Computed values

r2SCAN gives the (11-2) BP3O6N2 surface (No. 1) a surface energy of 1.08 J/m².